{"compound": "Ta3Ru4", "space_group": "Pnma", "method": "r²SCAN", "D(EF) [per eV per atom]": 0.53}
{"compound": "Al2Pt4TiTh", "space_group": "R-3m", "method": "r²SCAN", "imaginary part of the interband dielectric function at 0.5 eV": 65, "imaginary part of the interband dielectric function at 0.75 eV": 77, "imaginary part of the interband dielectric function at 1 eV": 60, "imaginary part of the interband dielectric function at 1.25 eV": 33, "imaginary part of the interband dielectric function at 1.5 eV": 28, "imaginary part of the interband dielectric function at 2 eV": 21}
{"compound": "Ag2Zr3OF12", "space_group": "R-3m", "method": "r²SCAN shifted to the HSE06 gap", "direct-transition absorption onset at α = 1 × 10⁴ cm⁻¹ [eV]": 5.65, "calculated energy difference ΔE (absorption onset minus band gap) [eV]": 0.52, "direct-transition absorption onset at α = 10 × 10⁴ cm⁻¹ [eV]": 7.69, "α_dir(589 nm) [per μm]": 0.00, "theoretical maximum power conversion efficiency of a 0.5 μm thick solar cell from direct absorption [%]": 0.0}
{"compound": "TcKCl3", "space_group": "C2/c", "method": "r²SCAN+rVV10", "effective mass of electrons at an angle of 6° to the normal of the ab plane [m_0]": 7.5, "electron m* (∥ b) [m_0]": 49}
{"compound": "SrH2Se2O6", "space_group": "P-1", "method": "r²SCAN+rVV10", "stiffness coefficient c11 [GPa]": 65.5, "stiffness coefficient c12 [GPa]": 26.3, "stiffness coefficient c13 [GPa]": 24.0, "stiffness coefficient c22 [GPa]": 90.8, "stiffness coefficient c23 [GPa]": 23.2, "stiffness coefficient c33 [GPa]": 36.3}
{"compound": "Zn3AuPt2Zr3", "space_group": "P-62m", "method": "r²SCAN", "Zr 4d electron count per atom (filled states)": 3.2, "Zr 4d-band center vs. EF (occupied states) [eV]": -2.53, "Pt 5d electron count per atom (filled states)": 8.9, "Pt 5d-band center vs. EF (occupied states) [eV]": -4.11, "Au 5d electron count per atom (filled states)": 9.6, "Au 5d-band center vs. EF (occupied states) [eV]": -5.33}
{"compound": "La2FeIr4P3", "space_group": "P-4m2", "method": "r²SCAN", "G [GPa]": 91.4, "E-modulus [GPa]": 236, "Poisson ratio (ν)": 0.29, "crystallographic density Dx [g/cm3]": 11.7, "hydrostatic bulk modulus [GPa]": 186, "elastic anisotropy index Aᵁ": 0.07}
{"compound": "Ba5AgAu2", "space_group": "I4/mcm", "method": "r²SCAN", "E_form [eV per atom]": -0.46}
{"compound": "AgPt4Pd2", "space_group": "C2/m", "method": "r²SCAN", "volume [A^3/atom]": 15.4}
{"compound": "Sn2Al2Y3", "space_group": "Immm", "method": "r²SCAN", "ρλ figure of merit along the worst transport axis [×10⁻¹⁶ Ω m²]": 28.5}
{"compound": "BiPd6Se", "space_group": "R-3m", "method": "r²SCAN", "Pd–Se nearest-neighbor distance [Å]": 2.56, "NN Pd–Pd separation [Å]": 2.70, "Pd–Bi nearest-neighbor distance [Å]": 2.86}
{"compound": "BiAu2Sc2", "space_group": "P4/mbm", "method": "r²SCAN", "bulk modulus B [GPa]": 94}